Simulation summary

Q: What does r2SCAN meta-GGA give for orthorhombic Ce4NiPbSb3 (Immm)?
A: The volume is 31 Å³/atom.